Computed values

Crystal  Space group  System  Functional  Remark  Result
tetragonal zirconium dioxide  -  -  DFT (LDA)  doubtful: it includes the strain energy of another functional's geometry  relative energy E_rel (reference: Pca21 structure) 4.01 meV atom⁻¹
VZrTiTe6  Cm  -  DFT-HSE06  -  mean density of states in a window of roughly ±0.2 eV centred on EF 0.185 states/eV per atom; spin polarization near the Fermi level 7.91 %; largest local magnetic moment (spin contribution) 1.978 Bohr magnetons
AlNiRu2  P4/mmm  -  rSCAN  -  mean density of states in a window of roughly ±0.2 eV centred on EF 0.796 states/eV per atom; Fermi velocity averaged over the Fermi surface 3.898 10⁵ m/s
BiCa4Se2Cl  I4/mmm  -  DFT-PBEsol  -  Hill-averaged shear modulus GH 26.87 GPa; VRH Young's modulus 66.51 GPa; elastic stiffness c11 99.98 GPa; elastic stiffness c12 15.16 GPa; elastic stiffness c13 16.08 GPa
TiK2Br4I2  C2/m  -  DFT (LDA)  doubtful  conduction-band effective mass 1.18 m_0
Pb2Mn  I4/mcm  -  DFT-PBEsol  not the ground state  E_f 0.26 eV/atom
aluminum tetraoxycarbide  Cmc2_1  +1.5% axial strain in the [001] direction  MACE-MPA-0 (machine-learned potential)  -  total energy per atom referenced to zero strain 1.354 meV atom⁻¹; uniaxial stress (tension positive) 2.331 GPa
Mo4W4Ta  I4/mmm  -  DFT-PBEsol  -  compression modulus 293 GPa
Al2Pd5U  I4/mmm  +2.25% biaxial strain parallel to (110)  PBEsol+SOC  -  computed band gap 0.00 eV
FeMn  P-3m1  -  DFT-r2SCAN  -  volume per atom 10.2 Å3/atom
Zn2MgCa3N2As2  Pm  -  DFT-HSE06  -  computed min. direct gap 1.184 eV; median energy of optical excitations 4.833 eV
Pd4PtFeMn4  P4mm  -  MACE-MPA-0 (machine-learned potential)  not the ground state; doubtful: it relaxed to a cell whose proportions differ from the given one's by over 8%; without LO-TO splitting  highest phonon wavenumber at q = 0 (without LO–TO splitting) 217 cm⁻¹
GaNiTa  Cmcm  under biaxial strain of -3% in the (010) plane, other dimensions fixed  EV93  -  mean density of states in a window of roughly ±0.2 eV centred on EF 0.413 states/eV per atom
MnAl6Sn2  P-62m  -  DFT-r2SCAN  -  volume per atom 18.4 Å3/atom
RhTeBr  P3m1  -  r²SCAN+rVV10  -  compression modulus 33 GPa
InAl7As7P  Cm  +1.5% biaxial strain in the (100) plane  DFT-r2SCAN  -  volume per atom 23.7 Å3/atom